First-principles data

| Crystal | Space group | Case | Functional | Remark | Result | experiment |
|---|---|---|---|---|---|---|
| wolframite-type WZnO₄ | - | - | HSE06 | - | theoretical widest band gap in the vicinity of the Fermi level 4.524 eV; theoretical ε(lowest unoccupied) − ε(highest occupied) 4.524 eV | - |
| CdI₃ | #5 | neutral argon at an interstitial site, 32-site supercell | DD-r2SCANH | - | theoretical widest band gap in the vicinity of the Fermi level 3.522 eV; theoretical ε(lowest unoccupied) − ε(highest occupied) 3.522 eV | - |
| Cr₂BaK₂O₈ | #166 | vanadium replacing chromium, site fraction 1/4 | r2SCAN | - | theoretical widest band gap in the vicinity of the Fermi level 2.371 eV; theoretical ε(lowest unoccupied) − ε(highest occupied) 0.116 eV | - |
| Cs4AuBr3 | Cmmm | - | HSE12 | - | theoretical widest band gap in the vicinity of the Fermi level 4.086 eV; theoretical ε(lowest unoccupied) − ε(highest occupied) 4.086 eV | - |
| CsHS | #87 | antimony replacing sulfur, site fraction 1/8 | HSE06 | doubtful: the k-mesh, or the interpolation on it, may be too coarse | theoretical widest band gap in the vicinity of the Fermi level 2.385 eV; theoretical ε(lowest unoccupied) − ε(highest occupied) 0.000 eV | - |
| KP | #19 | silicon replacing phosphorus (6-fold site), site fraction 1/16 | DD-r2SCANH | - | theoretical widest band gap in the vicinity of the Fermi level 1.417 eV; theoretical ε(lowest unoccupied) − ε(highest occupied) 1.417 eV; total spin moment per cell 1 μB; largest atomic spin magnetic moment 0.218 μB | - |
| γ-WO₃ | - | indium replacing tungsten (site 2 of 2), site fraction 1/8 | r2SCAN | - | theoretical widest band gap in the vicinity of the Fermi level 2.056 eV; theoretical ε(lowest unoccupied) − ε(highest occupied) 0.000 eV | undoped WO3 (P21/c): band gap 2.75 eV |
| Ti₂BiNaO₆ | #99 | neutral titanium-site vacancy, 40-site supercell | r2SCAN+D3(BJ)-ATM | - | theoretical widest band gap in the vicinity of the Fermi level 2.567 eV; theoretical ε(lowest unoccupied) − ε(highest occupied) 2.567 eV | undoped Na0.5Bi0.5TiO3 (alloy, R3c): optical gap 3.03 eV (ceramic, UV-visible) |